{"formula": "α-Hf", "case": "Hf vacancy hopping, path: the easiest that leads in all three directions", "xc": "r2SCAN on a learned potential's paths", "migration barrier in all three directions [eV]": 1.13}
{"formula": "Pd2Ag5Al", "sg": "Pbam", "case": "Ag migration by the vacancy mechanism, path: the easiest that leads in all three directions", "xc": "r2SCAN on a learned potential's paths", "migration barrier in all three directions [eV]": 0.55}
{"formula": "Rb6Cl5", "sg": "C2/m", "case": "Rb migration by the interstitial mechanism, charge: 1, path: the easiest that leads in all three directions", "xc": "r2SCAN+rVV10 on a learned potential's paths", "migration barrier in all three directions [eV]": 0.18}
{"formula": "beta-ZnP₂", "sg": "P2₁/c", "case": "Zn vacancy hopping, ion charge: 2, path: the easiest that leads in all three directions", "xc": "r2SCAN on a learned potential's paths", "migration barrier in all three directions [eV]": 2.22}
{"formula": "CaV2O6", "sg": "C2/m", "case": "Ca migration by the interstitial mechanism, charge: 2, path: the easiest that leads in all three directions", "xc": "r2SCAN on a learned potential's paths", "migration barrier in all three directions [eV]": 0.97}
{"formula": "Nd2CoPtO6", "sg": "P21/c", "case": "Nd migration by the vacancy mechanism, charge: 3, path: the easiest that leads in all three directions", "xc": "r2SCAN+U on a learned potential's paths", "migration barrier in all three directions [eV]": 3.08}
{"formula": "orthorhombic CaNi₂Fe(PO₄)₃", "sg": "Imma", "case": "migration of the Ca interstitial, ion charge: 2, path: the easiest that leads in all three directions", "xc": "r2SCAN+U on a learned potential's paths", "migration barrier in all three directions [eV]": 2.72}
{"formula": "AgPO3", "sg": "P21/c", "case": "Ag migration by the vacancy mechanism, charge: 1, path: the easiest that leads in all three directions", "xc": "r2SCAN on a learned potential's paths", "migration barrier in all three directions [eV]": 0.71}
{"formula": "Pm3SmO6", "sg": "R-3", "case": "O migration by the vacancy mechanism, charge: -2, path: the easiest that leads in all three directions", "xc": "r2SCAN on a learned potential's paths", "migration barrier in all three directions [eV]": 1.04}
{"formula": "anti-CdCl2-type Y₂C", "case": "Y vacancy hopping, path: the easiest that leads in all three directions", "xc": "r2SCAN+rVV10 on a learned potential's paths", "migration barrier in all three directions [eV]": 2.72}
{"formula": "orthorhombic BaDyCuTe₃", "sg": "Cmcm", "case": "migration of the Cu interstitial, ion charge: 1, path: the easiest that leads in all three directions", "xc": "r2SCAN+rVV10 on a learned potential's paths", "migration barrier in all three directions [eV]": 1.36}
{"formula": "tetragonal Ti₃Pd₁₂Zn", "sg": "P4/mmm", "case": "Pd vacancy hopping, path: the easiest that leads in all three directions", "xc": "r2SCAN on a learned potential's paths", "migration barrier in all three directions [eV]": 1.66}
{"formula": "orthorhombic BaNiF₄", "sg": "Cmc2₁", "case": "migration of the F interstitial, ion charge: -1, path: the easiest that leads in all three directions", "xc": "r2SCAN+U on a learned potential's paths", "migration barrier in all three directions [eV]": 0.63}
{"formula": "trigonal Ba₆NiCu", "sg": "P3̄1c", "case": "migration of the Ba interstitial, path: the easiest that leads in all three directions", "xc": "r2SCAN on a learned potential's paths", "migration barrier in all three directions [eV]": 0.11}
{"formula": "tetragonal Lu₂Ge₂O₇", "case": "Lu vacancy hopping, ion charge: 3, path: the easiest that leads in all three directions", "xc": "r2SCAN on a learned potential's paths", "migration barrier in all three directions [eV]": 2.60}
{"formula": "BaSiO3", "sg": "P212121", "case": "Ba migration by the vacancy mechanism, charge: 2, path: the easiest that leads in all three directions", "xc": "r2SCAN on a learned potential's paths", "migration barrier in all three directions [eV]": 1.22}
{"formula": "tetragonal Y₅Al₃C₄", "sg": "P4/mbm", "case": "C vacancy hopping, path: the easiest that leads in all three directions", "xc": "r2SCAN on a learned potential's paths", "migration barrier in all three directions [eV]": 3.65}
{"formula": "Sc2InO", "sg": "Cmcm", "case": "O migration by the interstitial mechanism, path: the easiest that leads in all three directions", "xc": "r2SCAN on a learned potential's paths", "migration barrier in all three directions [eV]": 2.27}
{"formula": "hexagonal Sc₂AsSe", "sg": "P6₃/mmc", "case": "migration of the Se interstitial, path: the easiest that leads in all three directions", "xc": "r2SCAN on a learned potential's paths", "migration barrier in all three directions [eV]": 1.38}
{"formula": "rhombohedral ordered LiTa₀.₅Nb₀.₅O₃", "sg": "R3", "case": "Li vacancy hopping, ion charge: 1, path: the easiest that leads in all three directions", "xc": "r2SCAN on a learned potential's paths", "migration barrier in all three directions [eV]": 1.32}
{"formula": "body-centered cubic Ag₃PO₄", "case": "Ag vacancy hopping, ion charge: 1, path: the easiest that leads in all three directions", "xc": "r2SCAN on a learned potential's paths", "migration barrier in all three directions [eV]": 0.31}